{"compound": "K3Na2AuO2Te", "space_group": "P-4m2", "system": "+2% biaxial strain in the (001) plane", "method": "HSE06", "CBM effective mass [m₀]": 1.00}
{"compound": "GaAsAl4N2P4", "space_group": "Cm, #8", "method": "LDA", "CBM effective mass [m₀]": 0.40}
{"compound": "GaS", "space_group": "R-3m, #166", "system": "at 2 GPa", "method": "r2SCAN+D3(BJ)", "CBM effective mass [m₀]": 0.47}
{"compound": "wurtzite ZnTe", "space_group": "P63mc", "method": "AM05", "CBM effective mass [m₀]": 0.09, "observed": "ZnTe (F-43m): electron mass 0.12 m_e (average weighted mass)"}
{"compound": "Pb4CdSe2Te3", "space_group": "R3m", "system": "on the lattice of Hg4CdSe2Te3", "method": "r²SCAN", "CBM effective mass [m₀]": 0.34}
{"compound": "Ba2BiTaO6", "space_group": "R-3", "system": "-0.8% uniaxial strain along [11-20]", "method": "GGA-PBEsol", "remark": "doubtful: the cells may differ in a second way, such as a distortion that only some of them made, so their differences needn't come from the stated change", "CBM effective mass [m₀]": 0.48}
{"compound": "Mg2ScSbN4", "space_group": "Pmn21, #31", "method": "GGA-PBEsol", "CBM effective mass [m₀]": 0.44}
{"compound": "C4H4N8", "space_group": "P21/c, #14", "system": "at 4 GPa", "method": "PBEsol+D3(BJ)", "CBM effective mass [m₀]": 1.33}